Calculated properties

At the hybrid DFT (HSE06) level, Va_In in c-In2O3 (6-fold O-coordinated In site, mean distance 2.19 Å, total magnetic moment 1 μB for q = 0 and 0 μB for q = -1) (remark: one charge is never the lowest (negative U); a lower electronic state was found; the host also self-traps holes; such energies were too low in their lab check) shows a vertical emission energy for radiative hole capture at charge state -1 of 0.73 eV. According to hybrid DFT (HSE06), Pd_Si in β-Si3N4 (total magnetic moment 1 μB for q = -3 and 0 μB for q = -4) (remark: an unsure charge correction; such energies were too low in their lab check) has a vertical emission energy for radiative electron capture at charge state -3 of 0.13 eV, a vertical optical ionization energy, electron to the conduction band, initial charge state -4 of 2.35 eV, a vertical emission energy for radiative hole capture at charge state -4 of 3.42 eV and a vertical photoionization energy for hole emission from charge state -3 of 5.64 eV. According to hybrid DFT (HSE06), Sc_Hf in monoclinic HfO2 (P2_1/c) (total magnetic moment 1 μB for q = 0 and 0 μB for q = -1) (remark: the same atoms are lower as another defect; such energies were too low in their lab check) has a vertical emission energy for radiative electron capture at charge state 0 of 3.87 eV. At the hybrid DFT (HSE06) level, Y_Si in diamond cubic Si (Fd-3m) (total magnetic moment 0 μB for q = +1 and 1 μB for q = 0) (remark: such energies were too low in their lab check) shows a vertical emission energy for radiative electron capture at charge state +1 of 0.74 eV and a vertical photoionization energy for hole emission from charge state +1 of 0.40 eV. According to hybrid DFT (HSE06), N on O's site in β-Ga2O3 (C2/m) (on the O site with 3 Ga neighbours at a mean 1.91 Å, net spin 1 μB at charge +2 and 0 μB at charge +1, in a metastable form at charge +1) (remark: the host also self-traps holes; such energies were too low in their lab check) has a vertical emission energy for radiative hole capture at charge state +1 of 0.26 eV and a vertical photoionization energy for hole emission from charge state +2 of 3.74 eV. According to hybrid DFT (HSE06), Rh_i in alpha-Al2O3 (total magnetic moment 1 μB for q = 0 and 0 μB for q = -1) (remark: such energies were too low in their lab check) has a vertical emission energy for radiative electron capture at charge state 0 of 0.41 eV, a vertical optical ionization energy, electron to the conduction band, initial charge state -1 of 4.24 eV, a vertical emission energy for radiative hole capture at charge state -1 of 3.88 eV and a vertical photoionization energy for hole emission from charge state 0 of 7.70 eV. At the DD-r2SCAN level, Na_Ga in alpha-GaN (total magnetic moment 1 μB for q = -1 and 0 μB for q = -2) (remark: such values missed their lab check) shows a vertical emission energy for radiative electron capture at charge state -1 of 1.49 eV, a vertical optical ionization energy, electron to the conduction band, initial charge state -2 of 2.71 eV, a vertical emission energy for radiative hole capture at charge state -2 of 0.98 eV and a vertical photoionization energy for hole emission from charge state -1 of 2.20 eV. According to hybrid DFT (HSE06), Co_Hf in ordered Hf0.5Zr0.5O2 (Pc) (total magnetic moment 5 μB for q = 0 and 4 μB for q = -1) (remark: the same atoms are lower as another defect; such energies were too low in their lab check) has a vertical emission energy for radiative electron capture at charge state 0 of 3.45 eV. According to DD-r2SCAN, Au_Si in low quartz (SiO2) (total magnetic moment 2 μB for q = +1 and 1 μB for q = 0) (remark: such values missed their lab check) has a vertical emission energy for radiative electron capture at charge state +1 of 6.95 eV, a vertical optical ionization energy, electron to the conduction band, initial charge state 0 of 9.49 eV, a vertical emission energy for radiative hole capture at charge state 0 of 1.09 eV and a vertical photoionization energy for hole emission from charge state +1 of 3.63 eV. According to hybrid DFT (HSE06), interstitial Ag in 4H-SiC (P63mc) (net spin 1 μB at charge 0 and 0 μB at charge -1, in a metastable form at charge 0) (remark: one charge is never the lowest (negative U); such energies were too low in their lab check) has a vertical emission energy for radiative electron capture at charge state 0 of 0.66 eV, a vertical optical ionization energy, electron to the conduction band, initial charge state -1 of 1.49 eV, a vertical emission energy for radiative hole capture at charge state -1 of 1.65 eV and a vertical photoionization energy for hole emission from charge state 0 of 2.49 eV. According to DFT (r2SCAN), the Va_C–Ge_C center in diamond (C) (total magnetic moment 1 μB for q = +1 and 2 μB for q = 0) (remark: such energies were too low in their lab check) has a vertical emission energy for radiative electron capture at charge state +1 of 4.13 eV, a vertical optical ionization energy, electron to the conduction band, initial charge state 0 of 4.19 eV, a vertical emission energy for radiative hole capture at charge state 0 of 0.17 eV and a vertical photoionization energy for hole emission from charge state +1 of 0.23 eV. At the hybrid DFT (HSE06) level, Ru_Zr in m-ZrO2 (spin magnetic moments of 1 and 0 μB in charge states -3 and -4, respectively, metastable in charge state -3) (remark: one charge is never the lowest (negative U); a lower electronic state was found; the host also self-traps holes; such energies were too low in their lab check) shows a vertical emission energy for radiative hole capture at charge state -4 of 2.99 eV.